Simulation summary

| Formula | Case | Method | Remark | Result |
|---|---|---|---|---|
| oxygen vacancy with incorporated hydrogen near the interface between amorphous La₂O₃ and the amorphous SiO₂ beneath it | a-SiO₂ side of interface 1, d = 0.3 Å | HSE06 | one site in one model; includes a wider rearrangement of the stack; its depth differs with its charge; this method missed its lab check | transition level above valence band of amorphous La2O3 (+1/-1) 3.97 eV |
| a-La₂O₃/a-HfO₂ interface with a nearby oxygen vacancy | interface 1, depth 2.3 Å into a-La₂O₃, 4 lanthanum neighbors | HISS | one site in one model; the glass itself may hold the carrier; not converged with the cell's size; the same calculation in HSE06 missed its lab check | transition level above valence band of amorphous La2O3 (-1/-2) 5.08 eV |